[PW6B95-D3(BJ)//ωB97X-D3(BJ)] gas-phase oxygen transfer Ru(CH3)Cp(CO) + N2O → RuO(CH3)Cp(CO) + N2 (remark: the same calculation in ωB97M-V missed its lab check on transition metals' reaction enthalpies): enthalpy change of the reaction at 298 K = -137.1 kJ/mol
[rev-vdW-DF2] N2 on PF3-precovered Mo(110) (3.6 PF3/nm²), 1.12 nm² surface supercell: Bader charge on the adsorbate (net) = -1.37 e, change in work function due to adsorption = 0.23 eV, highest-frequency harmonic mode of the adsorbate = 1111 1/cm
[HSE06 ΔSCF on r2SCAN geometries] bixbyite In2O3 (Ia-3, No. 206), Hf_{In}–N_{O} pair, charge 0, on the In site with 6 O at 2.13 to 2.23 Å, atom: N with 1 Hf at 2.07 Å and 3 In at 2.13 to 2.20 Å, part of the defect (remark: such values missed their lab check): N 1s core-level binding energy shift relative to substitutional N on the O site in charge state -1 = 0.42 eV
[DD-RSH-CAM] rutile MgF2, Mn_{Mg} defect: d_min(Mn–F), q = +3 = 1.78 Å, Mn dopant offset from the lattice site at q = +3 = 0.00 Å, d_min(Mn–F), q = +2 = 1.78 Å, Mn dopant offset from the lattice site at q = +2 = 0.00 Å, d_min(Mn–F), q = +1 = 1.83 Å, Mn dopant offset from the lattice site at q = +1 = 0.00 Å
[HSE06 on r2SCAN geometries] amorphous ternary oxide containing indium and gallium in a mole ratio of 3 to 1, O atom (bonded to 2 In and 1 Ga; 3.67 Å from the defect) at an O vacancy holding one H (charge -1; as H on metal; the missing O was bonded to 3 In and 1 Ga; nearest metals In at 1.9 Å, In at 2.0 Å, Ga at 2.1 Å, In at 2.7 Å and Ga at 3.7 Å) (remark: such values missed their lab check; a learned potential made the glass; it may ionize in a larger cell; metals trap two of the electrons, and in HSE06 such forms are almost never as stable as charge +1): ¹⁷O NMR quadrupolar coupling parameter C_Q = 3.64 MHz
[G0W0@ωB97X-D3(BJ)//ωB97X-D3(BJ)] gaseous GaCl3(PMe3), name: trichloro(trimethylphosphine)gallium: IE of occupied level 1, numbered from the top with degenerate levels merged = 10.2 eV
[rev-vdW-DF2] cleavage of SiH3Cl* into SiH2Cl* + H* on a tetragonal MoSi2(112) slab terminated by Si and pre-covered by 2.4 (CH3)3CN per nm², 1.65 nm² surface supercell (remark: this method missed its lab check on clean surfaces' barriers): intrinsic activation energy of the surface step, from the adsorbed reactant = 0.59 eV, reverse activation barrier from the separately adsorbed products = 1.44 eV, TS energy vs. gas-phase reactant = 0.25 eV
[rev-vdW-DF2//r2SCAN+rVV10] clean InAs (110) facet, reaction CBr4(g) → CBr3* + Br* (dissociative adsorption; CBr3 goes to the In atom and Br to the As atom) at two bonded surface atoms (bare In and bare As), surface cell area 1.57 nm² (remark: not checked against measurements; other bonds change too): ΔE_rxn from the separated reactants to the product = -0.71 eV
[HISS] interstitial O near the interface of HfO2/SiO2 on Si(110), 1.6 Å into the amorphous HfO2 from interface 3, the second interface of SiO2 with HfO2, bonded to 2 Hf + 1 O at charge 0, bonded to 3 Hf at charge -2, Fermi level at the VBM of Si, against O2 molecules (remark: one site in one model; not checked against measurements): defect formation energy in charge state 0 = 1.24 eV
[DD-PBE0 on HSE06 geometries] ZB GaAs, Mg_{Ga}–V_{As} pair, spin-1/2 defect with charge +1 in a roughly C_3v configuration (remark: this charge is never the stable one; not fully relaxed): total spin-up minus spin-down population of the As atoms = 0.23 electrons, total spin-up minus spin-down population of the Ga atoms = 0.63 electrons, total spin-up minus spin-down population of the Mg atoms = 0.14 electrons
[DD-r2SCAN] α-quartz GeO2 (P3121, No. 152), P_{Ge} defect, total magnetization (μB): 1 for q = 0, 0 for q = -1 (remark: one charge is never the lowest (negative U); such values missed their lab check): ΔE_rel at q = 0, initial geometry q = -1 = 1.37 eV, Huang–Rhys factor for lattice relaxation after the charge-state change -1 → 0, evaluated in charge state 0 = 46, effective phonon energy ħΩ in charge state 0, along the 0/-1 configuration coordinate = 25 meV, ΔE_rel at q = -1, initial geometry q = 0 = 1.40 eV, Huang–Rhys factor for lattice relaxation after the charge-state change 0 → -1, evaluated in charge state -1 = 45, effective phonon energy ħΩ in charge state -1, along the 0/-1 configuration coordinate = 27 meV
[HSE06] a P vacancy with added O near the interface of Al2O3 on In-terminated InP(001), 2.0 Å into the InP from interface 1, the upper cation-terminated (001) face of InP against Al2O3 (remark: one site in one model): net spin moment of the cell at charge -1 = 0.00 μ_B, shortest interatomic distance from the O atom to a bonded neighbour, In, charge state -1 = 2.102 Å, q_IAO(O), charge state -1 = -0.83 e
[ωB97M-V/SMD//B3LYP-D4] Si-Ge bond oxidation by H2O2 + HCl in water (SiGe, cluster model Si(GeH3)3-GeH3), 3 extra explicit H2O, preassociated etchant at 1 mol/L, concerted oxidation (remark: this method missed its lab check; probably too high, as this functional overestimates saddles with a long O-O bond): electronic energy of the transition state relative to the separated reactants (Si-O forms, Ge-O forms, Si-Ge breaks, O-O breaks and 2 H transfers) = 97.1 kJ/mol
[HISS] an O dangling bond (backed by one Si) with added CH3 near the interface of SiO2 on the polar faces of 4H-SiC, 3.3 Å into the amorphous SiO2 from interface 1, the Si face, (0001), of 4H-SiC against SiO2 (remark: one site in one model; the site was built around H, so may be tight; a lower structure may be missing; not checked against measurements): passivation reaction energy (negative if exothermic) exchanging atoms with graphite and H2 molecules (Fermi level at mid-gap of 4H-SiC) = -2.00 eV, energy of passivation by CH4 with release of 1/2 H2 (exothermic if negative), Fermi level at mid-gap of 4H-SiC = -0.54 eV
[RPBE//rev-vdW-DF2] layer of F atoms on the Al/Cu-terminated (001) facet of η2-CuAl (lattice axes ordered b < c < a), 1.23 nm² surface supercell (remark: not checked against measurements; the surface itself rearranges; at best metastable in rev-vdW-DF2; may be far too high, as forms that rebuild the surface were set aside): E_f per adsorbate at 10.6 nm⁻² (average, referenced to F2(g)) = -4.00 eV, E_f per adsorbate at 13.0 nm⁻² (average, referenced to F2(g)) = -3.88 eV
[r²SCAN] amorphous ternary oxide containing gallium and zinc in a mole ratio of 2 to 1, Ga atom (bonded to 5 O; 3.42 Å from the defect) at an O vacancy holding two H (charge 0; as two H on metals; the missing O was bonded to 2 Ga and 2 Zn; nearest metals Ga at 2.2 Å, Ga at 2.4 Å, Zn at 2.5 Å, Zn at 2.6 Å and Ga at 3.6 Å) (remark: not checked against measurements; a learned potential made the glass; with the core hole its sign may differ): initial-state Ga 1s core-level shift (CLS) from the mean Ga binding energy in the defect-free film = 0.09 eV, initial-state Ga 1s core-level binding energy shift relative to the same atom in the defect-free structure = 0.02 eV
[PW6B95-D3(BJ)//ωB97X-D3(BJ)] gas-phase abstraction Ru(cymene)(tmm) + F → Ru(cyclo[C(CH(CH3)2)CHCHC(CH2)CHCH])(tmm) + HF, cymene: p-cymene, tmm: trimethylenemethane (remark: the same calculation in ωB97M-V missed its lab check on transition metals' reaction enthalpies): enthalpy change of the reaction at 298 K = -185.7 kJ/mol
[r2SCAN+rVV10] GaF3(01-12) at its fivefold site, ligand transfer F* + BCl3 → Cl* + BFCl2, which hands Cl to a top Ga atom (originally bonded to 5 F; already with 1 Cl in place of as many F), 2.01 nm² cell (remark: other bonds change too): zero-point correction to the activation barrier (from an intermediate) = 0.00 eV, ZPE correction to the transition-state energy (vs. separated reactants) = 0.04 eV
[HSE06 on r2SCAN geometries] cubic SrTiO3 (Pm-3m) with La on 6.25% of the Sr sites (1.0×10²¹ cm⁻³), periodic array of neutral dopants, at the undoped r2SCAN lattice, no spin-orbit coupling (remark: this method missed its lab check; forms that distort the whole host were lower): m*_opt (undoped host, rigid bands, same electron concentration) = 0.692 mₑ, unscreened plasma energy of the undoped host in the rigid-band approximation at the same electron concentration = 1.45 eV
[PBEsol + non-self-consistent spin-orbit coupling on rescaled r2SCAN geometries] TaP (I41md, No. 109), substrate-free layer, 0.57 nm thick, parallel to the (001) plane, non-symmetric slab, 4 layers of atoms, tantalum-terminated upper face decorated with ordered nitrogen adatoms (9 nm⁻²), at 300 K, current parallel to the more resistive <100> axis in the film plane (remark: not checked against measurements): G_ball/W = 5.19 G₀/nm, ballistic conductance normalised to cross-sectional area = 0.710 ×10¹⁵ S/m², ballistic conductance per area normalized to the bulk value = 19.9, σ/σ_bulk (same constant τ) = 14.9
[harmonic transition-state theory on RPBE//rev-vdW-DF2] the reaction AlH(CH3)Cl* → AlH(CH3)* + Cl* on Al-terminated NiAl(100): lg(k_fwd/s⁻¹) at 200 °C = 11.5, lg(k_fwd/s⁻¹) at 300 °C = 11.8, lg(k_fwd/s⁻¹) at 400 °C = 12.0, log10 of the reverse rate coefficient in s⁻¹ per surface site at 300 °C, for unit coverages of the reacting species = 8.2, reactive sticking coefficient at 300 °C (log10) = 0.0
[spin-polarized r2SCAN+rVV10 on geometries relaxed without spin] ferroelectric Pca2_1 Hf0.5Zr0.5O2(001) film sandwiched between Ti-terminated TiN(111) electrodes under short-circuit conditions, 8 cation planes thick, ordered alloy, rock-salt TiN strained to fit the film, abrupt single-domain model, polarization counted from cubic fluorite, with Hf in place of all the outermost cations at its top interface, at the top electrode (remark: the same calculation in r2SCAN+rVV10 missed its lab check; includes any change in the interface's bonding): Φ_n(P away from electrode) − Φ_n(P toward electrode) = -0.20 eV
[r2SCAN+rVV10] one CO molecule on freestanding 1H-MoS2 monolayer with a one-ring vacancy cluster of three Mo and three S atomic columns, at the physisorption minimum (remark: the molecule can also react with the sheet): perpendicular distance d of the centre of mass from the sheet's central plane = 3.43 Å, radial distance of the mass center from the surface normal through the defect center = 1.18 Å, angle between the line from the molecule's O to its C and the normal that points away from the sheet = 81 degrees, Bader net charge Q_mol on the molecule = -0.02 e, minimum molecule–sheet distance d(C_mol–S_sheet) = 3.39 Å, minimum molecule–sheet distance d(O_mol–Mo_sheet) = 3.94 Å
[PBEsol on rescaled r2SCAN geometries] WC (P-6m2, No. 187), Cl at a vacancy trap on the W sublattice, Cl at W vacancy, 5 W and 5 C neighbours, host C displaced off lattice sites, vacancy formation included, Cl2 gas and elemental W references (remark: not checked against measurements): solution energy E_sol excluding zero-point energy = 8.23 eV, energy of dissolution (r2SCAN ZPVE included) = 8.28 eV